{"compound": "Tl₂CdGeSe₄", "space_group": "I4̄2m, no. 121", "system": "(001) surface, 16.7 Å slab", "method": "PET-OMAD-S (machine-learned potential)", "surface energy [J/m2]": 0.69}
{"compound": "HgTl", "space_group": "Pm3̄m, no. 221", "system": "(110) surface, 13.3 Å slab", "method": "HSE03+SOC", "remark": "doubtful: it includes the strain energy of another functional's geometry", "surface energy [J/m2]": 0.22}
{"compound": "Ga₂Al₃AsSb₄", "space_group": "Cm, no. 8", "system": "(010) surface, 8.6 Å slab", "method": "r2SCAN+D3(BJ)-ATM", "surface energy [J/m2]": 0.72}
{"compound": "indium sesquitelluride", "space_group": "R3̄c, no. 167", "system": "(101̄1) surface, 9.2 Å slab", "method": "r²SCAN", "remark": "doubtful: the cells may differ in a second way, such as a distortion that only some of them made, so their differences needn't come from the stated change", "surface energy [J/m2]": 0.00}
{"compound": "Nb₅VW₄", "space_group": "P4/mmm, no. 123", "system": "(101) surface, 6.3 Å slab", "method": "r²SCAN", "surface energy [J/m2]": 3.34}
{"compound": "Zr₂Ag₃", "space_group": "I4/mmm, no. 139", "system": "(110) surface, 7.1 Å slab", "method": "r2SCAN+SOC", "remark": "doubtful: it includes the strain energy of another functional's geometry", "surface energy [J/m2]": 1.53}
{"compound": "TiHfCN", "space_group": "P4/mmm, no. 123", "system": "(110) surface, 4.4 Å slab", "method": "BLYP", "remark": "doubtful: it includes the strain energy of another functional's geometry", "surface energy [J/m2]": 1.23}
{"compound": "CrB-type LaGa", "system": "(100) surface, 4.5 Å slab", "method": "r²SCAN", "surface energy [J/m2]": 1.02}
{"compound": "ZrNiGe", "space_group": "P6₃mc, no. 186", "system": "(112̄0) surface, 6.1 Å slab", "method": "GGA-PBEsol", "surface energy [J/m2]": 2.35}
{"compound": "YScCu", "space_group": "P4/nmm, no. 129", "system": "(100) surface, 11.1 Å slab", "method": "DFT-LDA", "remark": "doubtful: it includes the strain energy of another functional's geometry", "surface energy [J/m2]": 1.35}
{"compound": "IrTe5", "space_group": "C2/m", "system": "(010) surface, 8.1 Å film", "method": "HSE", "remark": "doubtful: it includes the strain energy of another functional's geometry", "surface energy [J/m2]": 0.61}
{"compound": "BaIrAs₂", "space_group": "Cmcm, no. 63", "system": "(001) surface, 9.0 Å slab", "method": "HSE", "remark": "doubtful: it includes the strain energy of another functional's geometry", "surface energy [J/m2]": 0.69}